Simulation summary

r2SCAN on r2SCAN+rVV10 geometries run on hydroxylated monoclinic HfO2(-111), with 2.3 terminal OH and 2.3 bridging OH per nm², C atom (in C6H19N3OTa; bonded to 3 H and N; one of 6 alike) of the adsorbed product of the step O-Ta(NMe2)4* + H2O → O-Ta(NMe2)3(OH)* + HNMe2 (earlier: Ta(NMe2)5 binds at O-H and loses NMe2 as HNMe2), coverage 0.76 per nm² (remark: the product may have lower forms) finished: Q_Bader of C (ground state) = 0.35 e, Bader atomic charge q(C) in the core-hole final state, hole charge counted = -0.74 e, Bader electrons gained by the adsorbate upon core-hole creation (overestimates the charge transfer) = 0.14, range of initial-state C 1s core-level shifts among like atoms (max − min) = 0.42 eV
r2SCAN on r2SCAN+rVV10 geometries run on (10-10) surface of GaN with one NH2 group bound to each outermost gallium atom and one hydrogen atom to each outermost nitrogen atom, C atom (in C6H18HfN3; bonded to 3 H and N; one of 6 alike) of the adsorbed product of the step N-H* + Hf(NMe2)4 → N-Hf(NMe2)3* + HNMe2, adsorbed at a surface density of 1.01 × 10¹⁴ per cm² (remark: the product may have lower forms) finished: Q_Bader of C (ground state) = 0.41 e, Bader atomic charge q(C) in the core-hole final state, hole charge counted = -0.76 e, Bader electrons gained by the adsorbate upon core-hole creation (overestimates the charge transfer) = 0.12, range of initial-state C 1s core-level shifts among like atoms (max − min) = 0.59 eV